Computed values

crystal, space group, system, experimental value, theory, remark, result
AsTeSe3, P21/m, -, -, r2SCAN + SOC, "The undoped crystal's own electrons and holes change the coefficient by 10 μV/K or more up to 10²¹ per cm³ at 300 K, up to 10²¹ at 600 K and up to 10²¹ at 900 K, and the second set's often at heavier doping and lower temperature too. Those values hang on the overlap, and on giving electrons and holes the same relaxation time. r2SCAN can close a real gap. HSE06 gives these bands no gap", undoped thermopower at 900 K with ∇T along the direction of best electrical conduction 4 μV/K; 300 K undoped thermopower along the axis of second-highest σ -2 μV/K; 600 K undoped thermopower along the axis of second-highest σ -2 μV/K; 900 K undoped thermopower along the axis of second-highest σ 0 μV/K
Hf2Pt9In, P4/mmm, -, -, r²SCAN, -, Vzz(Hf) -0.82 ×10²¹ V/m²; abs(CQ) for Hf 67.2 MHz; highest ν_NQR(Hf) 14.4 MHz
Sb(0001)/Ta2C(01−12) interface, -, -, -, r2SCAN+rVV10, -, work of adhesion Wad (at most 2γ_metal) 0.46 J/m2
Ag4AuLi4, "I4/mmm, #139", 197Au Mössbauer parameters, -, r²SCAN, -, electric quadrupole splitting at the gold nucleus 2.85 mm/s; Vzz(Au) 26.9 ×10²¹ V/m²; EFG asymmetry (Au) 0.00
alpha-B3BiO6, "C2, #5", at a temperature of 300 K, -, r²SCAN, -, κL 5.4 W/mK; κL (isotopically pure) 5.5 W/mK; phonon thermal conductivity for a grain size of 100 nm 3.9 W/mK; thermal diffusivity α (lattice only) 2.6 mm²/s; isochoric heat capacity per unit volume 2.07 MJ/(m³ K); anharmonic phonon line width in % of frequency (heat-capacity-weighted average) 2.2
GaAl2P3, Cc, -, -, r²SCAN, -, "P rms displacement from equilibrium along a, ⟨u_a²⟩^(1/2), at 298 K 0.078 Å; b-axis RMS displacement of P at 298 K 0.078 Å; √⟨u_c²⟩ of P at 298 K 0.078 Å"
AuCaSn2, "Cmcm, #63", -, -, r²SCAN, -, abs(CQ) for Au 91.7 MHz; highest ν_NQR(Au) 52.7 MHz
TaPtGa, F-43m, interstitial H, -, HSE, -, (-1/+1) CTL above the VBM 1.13 eV; (-1/+1) CTL below the CBM 0.50 eV
AlNOZn, "Pmc2_1, #26", "point defect N_O, in equilibrium with the competing phases the host would decompose into", -, r2SCAN with HSE06 band edges, -, defect formation energy at the valence band maximum (q = 0) 1.54 eV; defect formation energy at the valence band maximum (q = -1) 2.73 eV
MoPtRh6, "P4/mmm, #123", -, -, r²SCAN, -, Vzz(Pt) 0.85 ×10²¹ V/m²; EFG asymmetry (Pt) 0.00
As2CaCo2, "I4/mmm, #139", -, -, r2SCAN + SOC, -, magnetocrystalline anisotropy coefficient -0.30 MJ/m³; MCA energy -0.077 meV per magnetic atom
gamma-O2Te, -, "point defect Nb_Te, defect formation energy minimized over growth conditions", -, r2SCAN with HSE06 band edges, further charges may be stable, defect formation energy at mid-gap 1.68 eV
AgAu2Sc, "Pmmn, #59", -, -, r²SCAN, -, Vzz(Au) 3.65 ×10²¹ V/m²; EFG asymmetry (Au) 0.17; abs(CQ) for Au 48.2 MHz; highest ν_NQR(Au) 24.2 MHz
MgPtAg, C2/m, -, -, r²SCAN, -, EFG asymmetry (Ag) 0.08
Br6CdHg2, "C2/m, #12", -, -, r2SCAN+rVV10, -, Vzz(Hg) -38.1 ×10²¹ V/m²; EFG asymmetry (Hg) 0.13; abs(CQ) for Hg 357 MHz; highest ν_NQR(Hg) 179 MHz
Ba8IrPt3, "R-3m, #166", 193Ir Mössbauer parameters, -, r2SCAN+rVV10, -, electric quadrupole splitting at the iridium nucleus -0.41 mm/s; Vzz(Ir) -2.63 ×10²¹ V/m²; EFG asymmetry (Ir) 0.00
InSb covered by Al0.9Si0.1O1.55, -, -, -, r²SCAN, a learned potential made the glass; this method failed its lab check, dielectric film density 2.859 g/cm3; optical permittivity of the dielectric 2.587
Cu2Pt9Rh, "P4/mmm, #123", -, -, r2SCAN + SOC, -, magnetocrystalline anisotropy coefficient 2.14 MJ/m³; MCA energy 2.3 meV per magnetic atom
P3SiSn, "Pnma, #62", mobile electrons, -, HSE06 + SOC, -, absolute Seebeck coefficient S(T = 900 K) at doping level N = 1e+18 cm⁻³ -1 μV/K; absolute Seebeck coefficient S(T = 900 K) at doping level N = 1e+19 cm⁻³ -1 μV/K; absolute Seebeck coefficient S(T = 900 K) at doping level N = 1e+21 cm⁻³ 3 μV/K
SrAu2Ga, Pnma, 197Au Mössbauer spectrum, -, r²SCAN, -, electric quadrupole splitting at the gold nucleus -3.18 mm/s; Vzz(Au) -27.9 ×10²¹ V/m²; EFG asymmetry (Au) 0.69
Mn2Pd8Pt, "C2/m, #12", -, -, r2SCAN + SOC, -, magnetocrystalline anisotropy coefficient 0.10 MJ/m³; MCA energy 0.052 meV per magnetic atom
GeTe(11-20) (R3m)/PdSe2(001) (Pbca) heterojunction, -, -, -, r2SCAN+rVV10 with HSE06 band edges, this method missed its lab check, barrier height for holes going from GeTe to PdSe2 0.33 eV; barrier height for electrons going from PdSe2 to GeTe 0.33 eV
Eu3(BO3)2, C2/c, -, -, r2SCAN + SOC, -, magnetocrystalline anisotropy coefficient 0.71 MJ/m³; MCA energy 0.22 meV per magnetic atom
Ga2Ru, "Fddd, #70", point defect C_Ga, -, DD-RSH-CAM, -, (-1/0) CTL above the VBM 0.00 eV; (-1/0) CTL below the CBM 0.32 eV
BIr2Mg2, "Immm, #71", -, -, r²SCAN, -, Vzz(Ir) -31.2 ×10²¹ V/m²; EFG asymmetry (Ir) 0.58
TaNb5Ir2, P-4m2, -, -, r²SCAN, -, abs(CQ) for Ir 40.4 MHz; highest ν_NQR(Ir) 21.0 MHz
TeOF2, P21, -, -, r2SCAN+rVV10, -, "F rms displacement from equilibrium along a, ⟨u_a²⟩^(1/2), at 298 K 0.160 Å; b-axis RMS displacement of F at 298 K 0.155 Å; √⟨u_c²⟩ of F at 298 K 0.158 Å"
monolayer SnSe on Hf(10-10), -, -, -, r2SCAN+rVV10, the sheet didn't stay whole, interfacial spacing 1.682 Å
Cd2Eu5OSb5, "Cmcm, #63", -, -, r2SCAN+U, -, Weiss temperature 20 K
Cs-I, -, -, "C11 2.47 GPa (bcc, single crystal, 78 K), C12 2.06 GPa (cubic, single crystal, 78 K), C44 1.48 GPa (bcc, single crystal, 78 K)", vdW-DF3-opt2, from a calculation that gave no moduli, C11 2.5 GPa; C12 2.1 GPa; C13 2.1 GPa; C33 2.5 GPa; C44 1.6 GPa; C66 1.6 GPa
IrRhY2Zn, "Imm2, #44", -, -, r²SCAN, -, Vzz(Ir) -33.7 ×10²¹ V/m²; EFG asymmetry (Ir) 0.80
Ni6RhZn, "P4/mmm, #123", -, -, r2SCAN + SOC, -, m_orb(Rh) for M ∥ c 0.058 μ_B; orbital contribution to the Rh magnetic moment with spins oriented along the a axis 0.071 μ_B